Calculated properties

[DFT-PBEsol] TiSeTe, free-standing 2D crystal: near-Fermi-level density of states (DOS, window half-width ≈ 0.2 eV) = 0.437 states/eV per atom
[DFT-r2SCAN] V2WMoS8 (P-6m2): near-Fermi-level density of states (DOS, window half-width ≈ 0.4 eV) = 0.120 states/eV per atom, electron spin polarization in an energy window around EF = -27.33 %, highest spin moment of any atom = 0.987 Bohr magnetons
[DFT-r2SCAN] BaPdS2 (Imma): calculated Eg^dir = 0.825 eV
[PET-OMat-S (machine-learned potential)] Na2H2NCl (Pm): volume per atom = 14 A^3/atom
[DFT-PBEsol] Ni8GeSi7 (#8), -0.8% biaxial strain in the (001) plane (remark: doubtful): energy relative to the unstrained structure = 1.349 meV per atom
[rigid-ion Morse (force field)] manganese metastannate (#161): lowest q = 0 optical phonon frequency ν_opt (minus sign if imaginary) = 132.4 cm⁻¹
[DFT (LDA)] Y2GaP3 (yttrium gallium phosphide) (#187): ΔHf = -0.9 eV per atom
[DFT (LDA)] PZT 50/50 (#160): volume per atom = 13 A^3/atom